First-principles data

Ti2MnPt2CuAl2 in P-4m2
functional: DFT (r2SCAN)
volume: 14.5 Å3/atom